Computed values

Q: What does PBEsol on r2SCAN+rVV10 geometries give for wurtzite ZnO with a pair of Mg atoms on Zn sites at the 180° domain wall on (21$\bar{3}$0) (IDB* inversion domain boundary, kinks every 2½ unit cells, wall step by motion of these kinks, defect charge 0, positions (0.333, 0.667, 0) and (-0.667, -0.333, 0) in units of the nonpolar parent's lattice vectors, 1 defect per 89 Å² of wall) (remark: not checked against measurements)?
A: The overall DW propagation barrier across the defect site (easier direction) is 0.509 eV, the largest overall uphill energy for the domain wall to get past the defect, harder of the two directions is 0.509 eV and the clean-wall barrier for an equal wall area is 0.482 eV.